Simulation summary

## alpha-cristobalite SiO2 (101) surface carrying 4.9 × 10¹⁴ single silanols/cm², band of the Si-O stretch of OH bonded to Si (mixed with the motion of the slab's own bonds; the higher in wavenumber of 2 such; 2 modes per cell) at the reacting site after the step O-HfCl3* + H2O → O-HfCl2(OH)* + HCl (earlier: HfCl4 binds at O-H and loses Cl as HCl), slab model with a cell area of 1.6 nm²
PBEsol results
remark: not checked against measurements; the product may have lower forms; rough, from few k-points
IIR per cell (in-plane, x + y): 140 km/mol

## AlN(10-10) surface with each top-layer Al capped by one OH and each top-layer N by one H, band of the bend of OH bonded to Al and Hf (the higher in wavenumber of 2 such; one mode per cell) at the reacting site after the step O-H* + Hf(NMe2)4 → O-Hf(NMe2)3* + HNMe2, slab model with a cell area of 0.9 nm²
rev-vdW-DF2 results
remark: not checked against measurements; the product may have lower forms
IR band intensity per simulation cell (electric field along the surface normal): 32 km/mol

## bare Ir(111), band of the C-O stretch of CO bonded to three Ir (one mode per cell) at the reacting site after the step CoCp(CO)2 → Co(C5H5)(CO)* + CO*, 1.0 nm² cell
rev-vdW-DF2 results
remark: not checked against measurements; the product may have lower forms
IR band intensity per simulation cell (electric field along the surface normal): 39 km/mol

## silicon (111) surface terminated with one OH group per outermost atom, band of the Si-O stretch of OH bonded to Hf and Si (2 modes per cell) at the reacting site after the step O-H* + HfCl4 → O-HfCl3* + HCl, slab model with a cell area of 1.2 nm²
r2SCAN+rVV10 results
remark: not checked against measurements; an idealized termination; the product may have lower forms
IR band intensity per simulation cell (electric field along the surface normal): 26 km/mol

## InGaZnO4 (amorphous, surface OH: 6.9 nm⁻²), band of the wag of CH2 bonded to C and O (mixed with the umbrella of CH3 bonded to C; 3 modes per cell) at the reacting site after the step O-H* + Si(OEt)4 → O-Si(OEt)3* + EtOH, slab model with a cell area of 1.2 nm²
PBEsol results
remark: not checked against measurements; one small patch, and a learned potential made the glass; the product may have lower forms; rough, from few k-points
IIR per cell (in-plane, x + y): 44 km/mol

## hydroxylated α-Al2O3(0001), with 15.3 bridging OH per nm², band of the antisymmetric C-H stretch of CH3 bonded to Al (4 modes per cell) at the reacting site after the step O-SiMe3* + AlMe3 → O-AlMe2* + SiMe4 (earlier: SiMe3(NMe2) binds at O-H and loses NMe2 as HNMe2), 1.4 nm² cell
PBEsol results
remark: not checked against measurements; the product may have lower forms
IR band intensity per simulation cell (electric field along the surface normal): 20 km/mol

## Ge(100)-(2×1), with one H on each dimer atom, band of the rock of CH3 bonded to Si (mixed with the antisymmetric Si-C stretch of CH3 bonded to Si; the 2nd highest in wavenumber of 3 such; 2 modes per cell) at the reacting site after the step Ge-H* + SiMe3(NMe2) → Ge-SiMe3* + HNMe2, 1.3 nm² cell
PBEsol results
remark: not checked against measurements; the product may have lower forms
IR band intensity per simulation cell (electric field along the surface normal): 0.7 km/mol

## aminated monoclinic HfO2(001), with 3.8 bridging NH2 and 3.8 bridging OH per nm², band of the bend of OH bonded to two Hf (the higher in wavenumber of 2 such; one mode per cell) at the reacting site after the step N-H* + SiMe3(NMe2) → N-SiMe3* + HNMe2, 1.1 nm² cell
rev-vdW-DF2 results
remark: not checked against measurements; the product may have lower forms
IR band intensity per simulation cell (electric field along the surface normal): 0.2 km/mol